Computed values

compound, symmetry, case, functional, remark, result
Ta₂NbB₆, "P3̄1m, trigonal", -, r2SCAN, -, density of states N(E) averaged over approximately EF ± 0.4 eV 0.309 states/eV per atom
V2W3CN4, Amm2, "P substituting for N (site 3 of 4), 1 in 20", r2SCAN+SOC, -, density of states N(E) averaged over approximately EF ± 0.4 eV 0.370 states/eV per atom
Y₂Ta₂C₃, "P1̄, triclinic", "neutral Y_Ta defect, 35-atom cell", r2SCAN+SOC, -, density of states N(E) averaged over approximately EF ± 0.4 eV 0.379 states/eV per atom
Ti₂Zn₃Al₃, "Pmmm, orthorhombic", "neutral V_Al defect (site 2 of 3), 32-atom cell", r2SCAN, "doubtful: the average over energy may be far from the value at the Fermi level itself, and can even change the other way", density of states N(E) averaged over approximately EF ± 0.4 eV 0.418 states/eV per atom
La7Pt2Te2, Imm2, -, r2SCAN+SOC, -, density of states N(E) averaged over approximately EF ± 0.4 eV 1.012 states/eV per atom
CaYRh4Ge4, P4/mmm, -, r2SCAN, -, density of states N(E) averaged over approximately EF ± 0.4 eV 0.407 states/eV per atom
Ba₃Pd₄Zn₄, "I4̄2m, tetragonal", -, AM05, -, density of states N(E) averaged over approximately EF ± 0.4 eV 0.543 states/eV per atom
Mg₃Al₁₃, "Amm2, orthorhombic", "Mn_Mg defect (next to 10 Al and 2 Mg), 1 in 6", PBEsol, -, density of states N(E) averaged over approximately EF ± 0.4 eV 0.412 states/eV per atom; spin polarisation of the electronic states near the Fermi level -7.51 %; total spin moment per cell 2.442 μ_B; maximum local spin moment 2.670 μ_B
ZnAuAg₃, "Cm, monoclinic", -, HSE12s, "doubtful: the k-mesh, or the interpolation on it, may be too coarse", density of states N(E) averaged over approximately EF ± 0.4 eV 0.242 states/eV per atom
FeNi₆Ga, "P4/mmm, tetragonal", "neutral V_Ni defect (next to 4 Ga and 8 Ni), 32-atom cell", r2SCAN, -, density of states N(E) averaged over approximately EF ± 0.4 eV 0.575 states/eV per atom; spin polarisation of the electronic states near the Fermi level -44.66 %; total spin moment per cell 24.92 μ_B; maximum local spin moment 3.204 μ_B
NbVCu₄, "C2/m, monoclinic", -, r2SCAN, -, density of states N(E) averaged over approximately EF ± 0.4 eV 0.650 states/eV per atom; alloy formation enthalpy from the Immm parent compounds NbCu₂ and VCu₂ 4.781 meV per atom
Nb5WSn2, P-4m2, -, WC, -, density of states N(E) averaged over approximately EF ± 0.4 eV 1.003 states/eV per atom
Nb3Fe7CoAl, P3m1, -, MS-B86bl, not the ground state, density of states N(E) averaged over approximately EF ± 0.4 eV 0.942 states/eV per atom; spin polarisation of the electronic states near the Fermi level -3.06 %; maximum local spin moment 2.045 μ_B
antiperovskite MgCo3C, Pm-3m, "Cu substituting for Mg, 12.5% Cu", HSE06, doubtful: the cell isn't fully relaxed, density of states N(E) averaged over approximately EF ± 0.4 eV 0.348 states/eV per atom; spin polarisation of the electronic states near the Fermi level -48.00 %; total spin moment per cell 42.59 μ_B; maximum local spin moment 1.880 μ_B
La₃NiIn₅, "P31m, trigonal", "Tl_In defect (9-fold site), 1 in 15", r2SCAN, -, density of states N(E) averaged over approximately EF ± 0.4 eV 0.505 states/eV per atom
Pd₈Zn₂As, "Immm, orthorhombic", "neutral Zn_Pd defect (next to 8 Pd and 4 Zn), 33-atom cell", optB88-vdW, -, density of states N(E) averaged over approximately EF ± 0.4 eV 0.412 states/eV per atom
Sr2Ca6Ir, Fm-3m, -, HSE06, -, density of states N(E) averaged over approximately EF ± 0.4 eV 0.757 states/eV per atom
HfZrCoSi₂, "C2/m, monoclinic", "neutral Cᵢ defect, 30-atom cell", LDA, -, density of states N(E) averaged over approximately EF ± 0.4 eV 0.566 states/eV per atom
Hf5Ru3, P4/mmm, "Pd substituting for Ru (site 1 of 2), 1 in 12", r2SCAN+SOC, -, density of states N(E) averaged over approximately EF ± 0.4 eV 0.676 states/eV per atom
WIr₂Rh, "Amm2, orthorhombic", -, HSE12s, -, density of states N(E) averaged over approximately EF ± 0.4 eV 0.503 states/eV per atom
Ba₂IrZnN, "P4/mmm, tetragonal", -, LDA, -, density of states N(E) averaged over approximately EF ± 0.4 eV 0.515 states/eV per atom
Y5Si3, P63/mcm, "Ti substituting for Si, 1 in 12", PBEsol, -, density of states N(E) averaged over approximately EF ± 0.4 eV 0.808 states/eV per atom; spin polarisation of the electronic states near the Fermi level -1.09 %; total spin moment per cell 3.055 μ_B; maximum local spin moment 1.370 μ_B
MoCo₆Al, "P6̄m2, hexagonal", -, SOGGA, -, density of states N(E) averaged over approximately EF ± 0.4 eV 1.235 states/eV per atom; spin polarisation of the electronic states near the Fermi level -35.44 %; maximum local spin moment 0.989 μ_B
C11b Cr2Al, I4/mmm, "Be substituting for Al, 11.1% Be", OFR2, -, density of states N(E) averaged over approximately EF ± 0.4 eV 0.745 states/eV per atom